{"formula": "GeNi3RuSi3", "sg": "Pm", "xc": "PET-OMat-S (machine-learned potential)", "wavenumber of the lowest-lying optical phonon at the Brillouin zone centre (negative if imaginary) [cm-1]": 123.8}
{"formula": "Te2Zr", "case": "2D sheet, biaxial strain ε∥ = +6%", "xc": "GGA-PBE", "wavenumber of the lowest-lying optical phonon at the Brillouin zone centre (negative if imaginary) [cm-1]": 81.23}
{"formula": "zinc-blende ZnS", "sg": "F-43m", "case": "-0.5% biaxial strain in the (001) plane", "xc": "GGA-PBEsol", "wavenumber of the lowest-lying optical phonon at the Brillouin zone centre (negative if imaginary) [cm-1]": 283.2}
{"formula": "In3GaSe3S", "sg": "P3m1", "case": "-4.5% biaxial strain in the (0001) plane", "xc": "PET-OMat-S+D3(BJ) (machine-learned potential)", "wavenumber of the lowest-lying optical phonon at the Brillouin zone centre (negative if imaginary) [cm-1]": 19.06}
{"formula": "AuPt", "sg": "P4/mmm", "case": "+1% biaxial strain parallel to (110), zero out-of-plane strain", "xc": "GGA-PBE", "wavenumber of the lowest-lying optical phonon at the Brillouin zone centre (negative if imaginary) [cm-1]": 83.13}
{"formula": "CuAlTi2O6", "sg": "R3", "case": "-1% uniaxial strain along [1-100]", "xc": "rigid-ion Morse (force field)", "wavenumber of the lowest-lying optical phonon at the Brillouin zone centre (negative if imaginary) [cm-1]": 106.5}
{"formula": "La2YAlO6", "sg": "P3m1", "xc": "SevenNet-l3i5 (machine-learned potential)", "wavenumber of the lowest-lying optical phonon at the Brillouin zone centre (negative if imaginary) [cm-1]": -123.2}
{"formula": "Cd3HgS2Se2", "sg": "P3m1", "case": "(0001) in-plane biaxial strain of +1%", "xc": "Stillinger-Weber (force field)", "wavenumber of the lowest-lying optical phonon at the Brillouin zone centre (negative if imaginary) [cm-1]": 46.29}